{"compound": "PbHg2O4", "space_group": "Pbam, #55", "system": "temperature: 300", "method": "DFT (r2SCAN)", "remark": "without scattering by electrons", "max. principal κ_L (300 K, BTE, r2SCAN) [W/(m K)]": 2.71, "direction-averaged phonon thermal conductivity of the isotopically pure crystal at 300 K from the Boltzmann transport equation with r2SCAN [W/(m K)]": 1.96, "r2SCAN-BTE κ_l ∥ a at 300 K [W/(m K)]": 1.56, "κ_L along b at 300 K (r2SCAN, phonon BTE) [W/(m K)]": 1.60, "phonon thermal conductivity along the c axis at 300 K from r2SCAN Boltzmann transport calculations [W/(m K)]": 2.71}
{"compound": "chalcopyrite CuAlTe2", "method": "DFT (r2SCAN)", "max. principal κ_L (300 K, BTE, r2SCAN) [W/(m K)]": 9.84}
{"compound": "CaLaMgTaO6", "space_group": "P21", "system": "temperature: 300", "method": "DFT (r2SCAN)", "max. principal κ_L (300 K, BTE, r2SCAN) [W/(m K)]": 4.02, "direction-averaged phonon thermal conductivity of the isotopically pure crystal at 300 K from the Boltzmann transport equation with r2SCAN [W/(m K)]": 3.65, "relative weight of four-phonon processes in the scattering of heat-conducting phonons at 300 K (r2SCAN Boltzmann transport) [%]": 4.8, "MFP below which phonons contribute 50% of κ_lat at 300 K (r²SCAN, BTE) [nm]": 52.7, "r2SCAN-BTE κ_l ∥ a at 300 K [W/(m K)]": 3.99, "κ_L along b at 300 K (r2SCAN, phonon BTE) [W/(m K)]": 3.46}
{"compound": "V2SiO5", "space_group": "P-1, #2", "system": "temperature: 300", "method": "DFT (r2SCAN)", "remark": "without scattering by spins", "max. principal κ_L (300 K, BTE, r2SCAN) [W/(m K)]": 14.63, "direction-averaged phonon thermal conductivity of the isotopically pure crystal at 300 K from the Boltzmann transport equation with r2SCAN [W/(m K)]": 13.32, "r2SCAN-BTE κ_l ∥ a at 300 K [W/(m K)]": 12.32, "κ_L along b at 300 K (r2SCAN, phonon BTE) [W/(m K)]": 14.36, "phonon thermal conductivity along the c axis at 300 K from r2SCAN Boltzmann transport calculations [W/(m K)]": 13.40}
{"compound": "Sc2GeTe4", "space_group": "C2/m", "system": "temperature: 300", "method": "r2SCAN+rVV10", "max. principal κ_L (300 K, BTE, r2SCAN) [W/(m K)]": 1.93, "direction-averaged phonon thermal conductivity of the isotopically pure crystal at 300 K from the Boltzmann transport equation with r2SCAN [W/(m K)]": 1.46, "relative weight of four-phonon processes in the scattering of heat-conducting phonons at 300 K (r2SCAN Boltzmann transport) [%]": 15.0, "MFP below which phonons contribute 50% of κ_lat at 300 K (r²SCAN, BTE) [nm]": 17.2, "r2SCAN-BTE κ_l ∥ a at 300 K [W/(m K)]": 1.08, "κ_L along b at 300 K (r2SCAN, phonon BTE) [W/(m K)]": 1.93}
{"compound": "BaMg2S3", "space_group": "Immm, #71", "method": "DFT (r2SCAN)", "max. principal κ_L (300 K, BTE, r2SCAN) [W/(m K)]": 4.21}
{"compound": "Hg4BeIn2Te8", "space_group": "I-4m2", "method": "r2SCAN+rVV10", "max. principal κ_L (300 K, BTE, r2SCAN) [W/(m K)]": 0.64}
{"compound": "IrSbSe4", "space_group": "P-1", "system": "temperature: 300", "method": "r2SCAN+rVV10", "max. principal κ_L (300 K, BTE, r2SCAN) [W/(m K)]": 4.31, "direction-averaged phonon thermal conductivity of the isotopically pure crystal at 300 K from the Boltzmann transport equation with r2SCAN [W/(m K)]": 3.01, "relative weight of four-phonon processes in the scattering of heat-conducting phonons at 300 K (r2SCAN Boltzmann transport) [%]": 5.3, "MFP below which phonons contribute 50% of κ_lat at 300 K (r²SCAN, BTE) [nm]": 51.7, "r2SCAN-BTE κ_l ∥ a at 300 K [W/(m K)]": 2.55, "κ_L along b at 300 K (r2SCAN, phonon BTE) [W/(m K)]": 4.31}
{"compound": "Lu2MoO6", "space_group": "C2/c, #15", "method": "DFT (r2SCAN)", "max. principal κ_L (300 K, BTE, r2SCAN) [W/(m K)]": 3.27}
{"compound": "CuInSiS4", "space_group": "I-4, #82", "system": "temperature: 300", "method": "DFT (r2SCAN)", "max. principal κ_L (300 K, BTE, r2SCAN) [W/(m K)]": 9.55, "direction-averaged phonon thermal conductivity of the isotopically pure crystal at 300 K from the Boltzmann transport equation with r2SCAN [W/(m K)]": 7.77, "relative weight of four-phonon processes in the scattering of heat-conducting phonons at 300 K (r2SCAN Boltzmann transport) [%]": 16.7, "MFP below which phonons contribute 50% of κ_lat at 300 K (r²SCAN, BTE) [nm]": 145.6, "r2SCAN-BTE κ_l ∥ a at 300 K [W/(m K)]": 6.80, "κ_L along b at 300 K (r2SCAN, phonon BTE) [W/(m K)]": 6.80}
{"compound": "Mg3HgSe4", "space_group": "P-43m, #215", "method": "r2SCAN+rVV10", "max. principal κ_L (300 K, BTE, r2SCAN) [W/(m K)]": 3.09}
{"compound": "Cs2Cd3Te4", "space_group": "Ibam, #72", "method": "r2SCAN+rVV10", "max. principal κ_L (300 K, BTE, r2SCAN) [W/(m K)]": 0.59}
{"compound": "hexagonal YGaO3", "space_group": "P63cm, #185", "method": "DFT (r2SCAN)", "max. principal κ_L (300 K, BTE, r2SCAN) [W/(m K)]": 14.67}
{"compound": "CdAlSbTe", "space_group": "Pmn21", "system": "temperature: 300", "method": "DFT (r2SCAN)", "max. principal κ_L (300 K, BTE, r2SCAN) [W/(m K)]": 6.94, "direction-averaged phonon thermal conductivity of the isotopically pure crystal at 300 K from the Boltzmann transport equation with r2SCAN [W/(m K)]": 5.66, "relative weight of four-phonon processes in the scattering of heat-conducting phonons at 300 K (r2SCAN Boltzmann transport) [%]": 15.8, "MFP below which phonons contribute 50% of κ_lat at 300 K (r²SCAN, BTE) [nm]": 174.5, "r2SCAN-BTE κ_l ∥ a at 300 K [W/(m K)]": 6.94, "κ_L along b at 300 K (r2SCAN, phonon BTE) [W/(m K)]": 4.40}
{"compound": "MgTe", "space_group": "F-43m, #216", "system": "temperature: 300", "method": "DFT (r2SCAN)", "max. principal κ_L (300 K, BTE, r2SCAN) [W/(m K)]": 18.08, "direction-averaged phonon thermal conductivity of the isotopically pure crystal at 300 K from the Boltzmann transport equation with r2SCAN [W/(m K)]": 19.17, "relative weight of four-phonon processes in the scattering of heat-conducting phonons at 300 K (r2SCAN Boltzmann transport) [%]": 18.8, "MFP below which phonons contribute 50% of κ_lat at 300 K (r²SCAN, BTE) [nm]": 122.4, "r2SCAN-BTE κ_l ∥ a at 300 K [W/(m K)]": 18.08, "κ_L along b at 300 K (r2SCAN, phonon BTE) [W/(m K)]": 18.08}
{"compound": "NaSmMo2O8", "space_group": "I-4", "system": "temperature: 300", "method": "DFT (r2SCAN)", "max. principal κ_L (300 K, BTE, r2SCAN) [W/(m K)]": 3.01, "direction-averaged phonon thermal conductivity of the isotopically pure crystal at 300 K from the Boltzmann transport equation with r2SCAN [W/(m K)]": 2.91, "relative weight of four-phonon processes in the scattering of heat-conducting phonons at 300 K (r2SCAN Boltzmann transport) [%]": 5.9, "MFP below which phonons contribute 50% of κ_lat at 300 K (r²SCAN, BTE) [nm]": 16.4, "r2SCAN-BTE κ_l ∥ a at 300 K [W/(m K)]": 3.01, "κ_L along b at 300 K (r2SCAN, phonon BTE) [W/(m K)]": 3.01}
{"compound": "In3GaO6", "space_group": "R-3, #148", "method": "DFT (r2SCAN)", "max. principal κ_L (300 K, BTE, r2SCAN) [W/(m K)]": 12.47}
{"compound": "HfGeO4", "space_group": "I41/a", "method": "DFT (r2SCAN)", "max. principal κ_L (300 K, BTE, r2SCAN) [W/(m K)]": 13.82}
{"compound": "ZnIn2SnO6", "space_group": "R3, #146", "method": "DFT (r2SCAN)", "max. principal κ_L (300 K, BTE, r2SCAN) [W/(m K)]": 7.07}
{"compound": "PbZrO3", "space_group": "R-3, #148", "method": "r2SCAN+rVV10", "max. principal κ_L (300 K, BTE, r2SCAN) [W/(m K)]": 6.51}
{"compound": "Cs2SiAs2", "space_group": "Ibam, #72", "method": "DFT (r2SCAN)", "max. principal κ_L (300 K, BTE, r2SCAN) [W/(m K)]": 2.18, "κ_L(isotopically pure)/κ_L(natural) − 1 (r2SCAN, 300 K) [%]": 0.6}
{"compound": "franklinite (ZnFe2O4)", "system": "temperature: 300", "experiment": "thermal conductivity = 6.28 W/(m K) (spinel, 298 K, approximate)", "method": "DFT (r2SCAN)", "remark": "without scattering by spins", "max. principal κ_L (300 K, BTE, r2SCAN) [W/(m K)]": 15.03, "direction-averaged phonon thermal conductivity of the isotopically pure crystal at 300 K from the Boltzmann transport equation with r2SCAN [W/(m K)]": 15.14, "r2SCAN-BTE κ_l ∥ a at 300 K [W/(m K)]": 15.03, "κ_L along b at 300 K (r2SCAN, phonon BTE) [W/(m K)]": 15.03, "phonon thermal conductivity along the c axis at 300 K from r2SCAN Boltzmann transport calculations [W/(m K)]": 15.03}
{"compound": "MgCdSe2", "space_group": "Pna21, #33", "system": "temperature: 300", "method": "r2SCAN+rVV10", "max. principal κ_L (300 K, BTE, r2SCAN) [W/(m K)]": 4.63, "direction-averaged phonon thermal conductivity of the isotopically pure crystal at 300 K from the Boltzmann transport equation with r2SCAN [W/(m K)]": 4.29, "relative weight of four-phonon processes in the scattering of heat-conducting phonons at 300 K (r2SCAN Boltzmann transport) [%]": 18.7, "MFP below which phonons contribute 50% of κ_lat at 300 K (r²SCAN, BTE) [nm]": 106.8, "r2SCAN-BTE κ_l ∥ a at 300 K [W/(m K)]": 3.86, "κ_L along b at 300 K (r2SCAN, phonon BTE) [W/(m K)]": 4.08}
{"compound": "ZnSiAs2", "space_group": "P-4m2, #115", "method": "r2SCAN+rVV10", "max. principal κ_L (300 K, BTE, r2SCAN) [W/(m K)]": 32.66}